crystal & symmetry & system & method & remark & result \\
\hline
non-crystalline In-Ga oxide of metal composition In:Ga = 1:2 & - & Ga atom (bonded to 4 O; 2.63 Å from the defect) at an O vacancy (charge 0; the missing O was bonded to 3 Ga; nearest metals Ga at 1.5 Å, Ga at 1.6 Å, Ga at 2.6 Å, In at 3.1 Å and Ga at 3.4 Å) & r²SCAN & not checked against measurements; a learned potential made the glass; with the core hole its sign may differ & initial-state Ga 1s core-level shift (CLS) from the mean Ga binding energy in the defect-free film 0.01 eV; initial-state chemical shift of the Ga 1s XPS binding energy from the same atom's defect-free value -0.18 eV \\
amorphous In-Ga-Zn oxide (In:Ga:Zn = 1:1:4) & - & In atom (neighbours O at 2.06, 2.15, 2.23, 2.23 and 2.39 Å; H at 1.83 Å; nearest metal Zn at 3.03 Å; 1.83 Å from the defect) at interstitial H (charge -1; as H on metal; nearest metals In at 1.8 Å, In at 2.1 Å, Zn at 2.2 Å, Zn at 2.4 Å and Zn at 3.2 Å) & r²SCAN & such values missed their lab check, which had only other elements; a learned potential made the glass; usually not the lowest form at this charge; the sign means little, as η is near 1 & ¹¹⁵In quadrupolar coupling constant C_Q -288 MHz; quadrupolar asymmetry parameter η$_{Q}$ 0.90 \\
amorphous phase of HfAl$_{2}$O$_{5}$ & - & one triplet O2 molecule, static, min.-energy site, 1 cell, d(center–nearest atom) = 0.89 Å in pristine glass, min. contact d(O···Hf) = 2.43 Å & r2SCAN+rVV10 & a learned potential made the glass; bonds of the glass change; the search can miss sites where the gas takes an electron or reacts & total Bader charge of the molecule -0.15 e; retained fraction of the free molecule's spin moment, m/m$_{free}$ 0.92; molecular bond length 1.237 angstrom; largest shift in position of a host atom 2.81 angstrom; glass-network distortion energy ΔE$_{dist}$ 0.60 eV; residual strain energy E$_{strain}$ after removing the gas 0.43 eV \\
MoO$_{2}$Br$_{2}$ adsorbed on Si-terminated Mo$_{3}$Si(110) with 8.9 × 10¹⁴ atoms/cm² of predeposited Si & - & periodic surface cell of 1.35 square nanometres & rev-vdW-DF2 & - & Bader net charge Q$_{ads}$ -2.58 e; work function change upon adsorption, ΔΦ 0.23 eV; maximum harmonic vibrational wavenumber of the adsorbate 658 cm-1 \\
Ba-substituted polar orthorhombic ZrO$_{2}$ with Ba on 6.25% of cation sites and 3.12% of the O sites vacant to compensate it & - & in-plane lattice fixed to the polar phase's (001) plane at +2% biaxial strain, most stable orientation of this phase, one Zr$_{30}$Ba$_{2}$O$_{62}$ special quasirandom structure & DFT-LDA & not checked against measurements & energy difference from the polar Pca2_1 film, E − E$_{film}$(Pca2_1) -18.4 meV per formula unit \\
the reaction CH3CH(CH2)CH3* → CH3C(CH2)CH3* + H* on Al/Ru-terminated RuAl(110) & - & - & RPBE//rev-vdW-DF2 & - & activation energy (E$_{a}$) relative to the adsorbed reactant state 0.13 eV \\
monoclinic hafnium dioxide & - & In–Si complex (In$_{Hf}$–Si$_{Hf}$), charge -1, atom: Si with 4 O at 1.63 to 1.71 Å, part of the defect & r2SCAN ΔSCF & such values missed their lab check; the frozen core may make Si's shifts 10 to 20% too large & Si 2p core-level binding energy shift relative to substitutional Si on the Hf site in charge state 0 -0.31 eV; initial-state contribution to the Si 2p core-level shift relative to substitutional Si on the Hf site in charge state 0 -0.33 eV; Si 2p XPS shift due to final-state effects (referenced to silicon substituting for hafnium in the 0 charge state) 0.02 eV \\
bare NiSi(010), in the setting Pnma, whose b is the shortest axis & - & surface Ni atom (bonded to 5 Si, and to 2 C of the adsorbate; 0.1 Å above the adsorbate-free surface's top heavy atom) beside reacted Pt(MeCp)Me3 (split into C2H6Pt (on Ni and Si), C6H7 (on Ni and Si) and CH3 (on Si)), coverage 0.89 per nm² & r2SCAN+rVV10 & the thin slab distorts; the surface is metastable, as it has a lower form; other products may be lower & d$_{min}$(Ni–Si) 2.30 angstrom; largest bonded Ni–Si distance 2.61 angstrom; shortest Ni–C bond length to the adsorbate 2.23 angstrom; length of the longest nickel–carbon bond to the adsorbed species 2.24 angstrom \\
gallium(III) nitride (GaN) & - & Cd–Ga complex (Cd$_{Ga}$–Ga$_{i}$), charge +1, spin 1/2, about Cs symmetry, nucleus: N with 4 Ga at 1.94 to 1.97 Å, 2.79 Å from the atom with the most spin & HSE & this charge is never the stable one & principal component of A(¹⁴N) with the smallest absolute value 26.0 MHz; ¹⁴N principal hyperfine coupling constant (middle by magnitude) 26.0 MHz; largest-magnitude principal value of the ¹⁴N hyperfine tensor 35.0 MHz; core spin-polarisation contribution to the ¹⁴N Fermi contact term -2.45 MHz \\
short-circuited MoSi$_{2}$/o-HfO$_{2}$/MoSi$_{2}$ heterostructure (polar Pca2_1 phase, Si-terminated electrodes, all layers (001)-oriented) & - & 8 cation planes thick, tetragonal MoSi2 strained to fit the film, abrupt single-domain model, polarization counted from cubic fluorite, polarized from bottom to top, with one O moved from the film's outermost layer into the electrode at the bottom interface, one per 52 Å², neutral cell, planes counted from the interface that the polarization points away from & r2SCAN+rVV10 & not checked against measurements & cation–anion polar displacement along the film normal in cation plane 2 0.33 angstrom; cation–anion polar displacement along the film normal in cation plane 3 0.34 angstrom; cation–anion polar displacement along the film normal in cation plane 4 0.34 angstrom; cation–anion polar displacement along the film normal in cation plane 5 0.34 angstrom; cation–anion polar displacement along the film normal in cation plane 6 0.35 angstrom; cation–anion polar displacement along the film normal in cation plane 7 0.36 angstrom \\
rutile (titania) & - & Ti-site vanadium, charge 0, spin 1/2, about C2v symmetry, nucleus: Ti with 6 O at 1.90 to 2.01 Å, 2.92 Å from the atom with the most spin, mean of 2 alike & HSE & hardly checked against measurements for such a metal; its structure isn't quite that of the measured centre & ⁴⁷Ti principal hyperfine coupling constant (smallest in magnitude) -5.01 MHz; intermediate-magnitude principal value of the ⁴⁷Ti hyperfine tensor -5.46 MHz; largest-magnitude principal value of the ⁴⁷Ti hyperfine tensor -5.73 MHz; core correction A$_{1c}$ to the isotropic ⁴⁷Ti HFCC 0.19 MHz \\
beta-gallia & - & Mg–vacancy complex (Mg$_{Ga}$–V$_{Ga}$), 4-fold O-coordinated Ga site (mean distance 1.84 Å) and 4-fold O-coordinated Ga site (mean distance 1.84 Å), total magnetic moment 1 μB for q = +1 and 2 μB for q = 0, metastable configuration for q = 0 & r²SCAN & the same atoms are lower as another defect; one charge is never the lowest (negative U); the pair isn't bound at some charges; from an extrapolated curve; such values missed their lab check & energy released on relaxing charge state +1 from the equilibrium geometry of charge state 0 to its own 3.60 eV; electron–phonon coupling strength (Huang–Rhys factor) in charge state +1, from the geometry of charge state 0 45; energy released on relaxing charge state 0 from the equilibrium geometry of charge state +1 to its own 3.61 eV; electron–phonon coupling strength (Huang–Rhys factor) in charge state 0, from the geometry of charge state +1 110 \\
amorphous In-Zn oxide (In:Zn = 1:3) & - & O atom (bonded to 3 In and 1 Zn at 1.92 to 2.28 Å), defect-free, quenched sample 7 & LAK on r2SCAN geometries & such values missed their lab check; a learned potential made the glass & ¹⁷O QCC (C_Q) -1.63 MHz \\
tantalum diboride (TaB$_{2}$) & P6/mmm & one C atom captured by the B monovacancy, C adjacent to 3 B & r²SCAN & the real crystal is probably full of vacancies, unlike this ideal one & net Bader charge of carbon -2.19 e; C Bader volume 11.0 Å3 \\
elemental silver (Ag) & Fm$\bar{3}$m & isolated 0.71 nm thick (111) slab, thickness: 3 atomic layers, adsorbate: N (ordered, top side only), coverage: 6.9 atoms/nm² & r²SCAN & this method missed its lab check on elements' work functions; magnetic here, unlike the bulk, perhaps spuriously; the adsorbed layer is unstable against desorbing as molecules & electron work function W, mean of the top and bottom sides 5.27 eV \\
otherwise H-passivated Ge(001)-2×1 surface & - & reaction Cl* + H* → HCl(g) (recombinative desorption) at neighbouring atoms of two dimers in one row (Ge-Cl and Sn-H), 2.56 nm² simulation cell & r2SCAN+rVV10 & - & change in zero-point energy on reaction to the separated products -0.04 eV \\
bare (100)-oriented germanium surface with asymmetric dimers in a primitive (2×2) pattern & - & surface Ge atom (bonded to 3 Ge, and to Ge of the adsorbate; 0.4 Å below the adsorbate-free surface's top heavy atom) beside reacted GeCl4 (split into Cl2Ge (on Ge) and 2 × Cl (on Ge)), coverage 0.78 × 10¹⁴ cm⁻² & r2SCAN+rVV10 & other products may be lower & lower end of the Ge–Ge bond-length range 2.43 angstrom; largest bonded Ge–Ge distance 2.49 angstrom; Ge–Ge(adsorbate) bond length 2.55 angstrom \\
hydroxylated bixbyite In$_{2}$O$_{3}$(111) with 3.4 bridging OH/nm² & - & reaction O-SnI3* + H2O → O-SnI2(OH)* + HI (co-reactant's ligand exchange; following O-H* + SnI4 → O-SnI3* + HI; the grafted Sn is bonded to one O and one OH of the surface), 1.78 nm² simulation cell & r2SCAN+rVV10 & not checked against measurements & adsorption energy before reaction (negative if bound) -1.11 eV; overall reaction energy, from separated reactants to separated products 0.75 eV; ΔE$_{rxn}$ from the separated reactants to the adsorbed products, prior to desorption 0.27 eV; product desorption energy 0.48 eV \\
the aqueous cleavage of the Ge-H bond of GeH2(SiH3)-H (a cluster model of SiGe) by NH2O⁻ & - & 3 further explicit waters, etchant at 1 mol/L, associative path & r2SCAN-D4/SMD//B3LYP-D4 & this method missed its lab check; the change with temperature is unreliable; ωB97M-V's barriers for Ge and SiGe are far above those from measured etch rates & log10 of the Eyring rate constant per bond (s⁻¹) at 80 °C and 1 M etchant -4.9 \\
amorphous In-Ga-Zn oxide (In:Ga:Zn = 1:2:1) & - & O atom (bonded to 3 In and 1 Zn at 1.95 to 2.33 Å), defect-free, quenched sample 6 & LAK on r2SCAN geometries & such values missed their lab check; a learned potential made the glass & ¹⁷O QCC (C_Q) 2.91 MHz \\
clean In0.25Ga0.75N(10-10) & - & reaction Ga(CH3)3(g) → Ga(CH3)2* + CH3* (dissociative adsorption; Ga(CH3)2 goes to the N atom and CH3 to the Ga atom) at two bonded surface atoms (bare Ga and bare N), 1.39 nm² cell & transition-state theory on r2SCAN+rVV10 & this method missed its lab check on barriers; a barrierless path may exist; one random arrangement of the alloy; the saddle may be that of another motion & log10 of the surface reaction rate constant in s⁻¹, starting from the adsorbed state, at 700 °C 12.4; log10 of the surface reaction rate constant in s⁻¹, starting from the adsorbed state, at 900 °C 12.4; log10 of the surface reaction rate constant in s⁻¹, starting from the adsorbed state, at 1100 °C 12.5 \\
adsorbate-free Cu(111) & - & C atom (bonded to N and 3 C; one of 2 alike) of intact adsorbed SiH2(NHtBu)2, coverage 0.67 × 10¹⁴ cm⁻² & PBEsol ΔSCF on r2SCAN+rVV10 geometries & not checked against measurements; a charge-transfer final state, so the main line may lie higher & core-level C 1s binding-energy shift (relative to C bonded to N and 3 C in gaseous SiH2(NHtBu)2, after adding the adsorbate-free surface's work function) -0.22 eV \\
parallel bilayer of Bi2Se3 in AbCaB AbCaB stacking & - & sites labeled bottom to top, uppercase for anions and lowercase for cations & rev-vdW-DF2 & not checked against measurements & interlayer shear mode of rigid layers 8.7 cm-1; interlayer breathing mode of rigid layers 19.4 cm-1 \\
wet-chemical oxidation of silicon by an aqueous HF/H$_{2}$O$_{2}$ mixture as modeled at the Si-Si bond of the SiH$_{2}$(OH)-SiH$_{3}$ cluster & - & 1 mol dm⁻³ preassociated etchant, 3 further water molecules treated explicitly, oxidation in more than one elementary step & ωB97M-V/SMD//B3LYP-D4 & this method missed its lab check & E$_{elec}$(RC) rel. to isolated reactants -32.0 kJ/mol; relative electronic energy of TS1 (Si–O formation and 5 H transfers, separated reactants taken as zero) 20.1 kJ/mol; E$_{elec}$ rel. to isolated reactants (INT, adduct) -10.1 kJ/mol; electronic energy of the second transition state relative to the separated reactants (Si-O forms, Si-Si breaks, O-O breaks and 2 H transfers) 52.2 kJ/mol; electronic energy ΔE of the product complex referenced to the free reactants -573.7 kJ/mol \\
gas-phase reaction HfCpCl3 + B(OH)(OSiH3)2 → Hf(OB(OSiH3)2)Cl3 + CpH & - & second reactant: a molecular model of boron's hydroxyl; surface modeled: silica & ωB97X-D3(BJ) & the new group bends back onto the metal, which a surface may not allow & r(Hf–O) for the bond formed in the first product 2.00 angstrom; Mayer bond order (MBO) of the newly formed Hf–O bond in the first product 0.94; Hirshfeld partial charge on the Hf atom of the first product 0.70 e \\
rutile stannic oxide & P4$_{2}$/mnm & Sn-site Ca, spin-polarized, total moment 1 μB at charge state -1 and 0 μB at charge state -2 & DD-r2SCAN & such values missed their lab check & spectral width of the emission at T = 0 K (e⁻ capture, initial q = -1) 0.54 eV \\
aqueous [MoO(C2H6O7P2)(OH)(H2O)2] & - & distorted octahedral, doublet, ligand bound by 2 phosphoryl O, protonated at alcohol O and phosphoryl O ×2; ligand, in any protonation state: 1-hydroxyethane-1,1-diphosphonate & B3LYP-D4/C-PCM with no outer waters & - & length of the O–H bond to the most positive H atom 0.975 angstrom; zero-point energy correction 460.4 kJ/mol; coordination number of the Mo center 6 \\
As-terminated In$_{0.5}$Ga$_{0.5}$As(001) capped with Al$_{2}$O$_{3}$ & - & As atom (bonded to 1 Al at 2.42 Å, 1 Ga at 2.45 Å and 1 In at 2.62 Å; 4.9 Å from the defect's centre; 0.7 Å into the In0.5Ga0.5As from the interface) at an O vacancy (charge 0; 1.0 Å into the amorphous Al2O3 from the interface) in a stack & HSE06 ΔSCF & atoms' shifts narrowly missed their lab check; one small model of the interface; the alloy is an ordered stand-in; includes a wider rearrangement of the stack & As 3d BE shift (reference: mean line position inside defect-free In$_{0.5}$Ga$_{0.5}$As) -0.42 eV \\
amorphous In-Ga-Zn oxide (In:Ga:Zn = 3:1:1) & - & Ga atom (bonded to 4 O; 3.63 Å from the defect) at interstitial H (charge -1; as a hydroxyl; nearest metals Ga at 2.4 Å, Zn at 2.5 Å, In at 2.6 Å, In at 2.8 Å and In at 2.9 Å) & r²SCAN & such values missed their lab check; a learned potential made the glass; it may ionize in a larger cell; metals trap two of the electrons, and in HSE06 such forms are almost never as stable as charge +1; includes a lasting rearrangement of the glass & gallium-71 quadrupolar coupling C_Q -21.0 MHz; quadrupolar asymmetry parameter η$_{Q}$ 0.38 \\
theta-aluminium oxide & - & Al-site Mg, charge 0, spin 1/2, on the Al site with 6 O at a mean 1.93 Å, about C1 symmetry, nucleus: O with 2 Al at 1.72 to 1.73 Å and 1 Mg at 1.96 Å, 2.85 Å from the atom with the most spin & r2SCAN on HSE06 geometries & HSE06, which gave the structure, may spread the hole too far & nuclear quadrupole coupling constant of ¹⁷O 2.34 MHz; integrated spin magnetization in the atom's Voronoi volume 0.060 electrons \\
additional tantalum atom in the amorphous Hf$_{41}$Si$_{11}$N$_{48}$ matrix & - & largest interstitial voids as initial sites, relaxed, arithmetic mean over sites & r²SCAN & not checked against measurements; a learned potential made the glass & heat of solution relative to bulk Ta 0.92 eV \\
Cl on O's site in amorphous In-Ga-Zn oxide (In:Ga:Zn = 5:1:6) & - & at an O site originally bonded to Zn at 1.94 Å, Zn at 1.97 Å, Zn at 2.03 Å, In at 2.10 Å, Fermi level at the conduction band minimum, against ½Cl2 and ½O2 & r²SCAN & a learned potential made the glass; not checked against measurements; one site in one model; includes a lasting rearrangement of the glass & defect formation energy E^f[X^q] for q = +1 0.86 eV \\